Calculated properties

crystal  space group  theory  remark  highest Γ-point phonon frequency [cm-1]
AgNi2La2  #65  MACE-MPA-0 (machine-learned potential)  without LO-TO splitting  140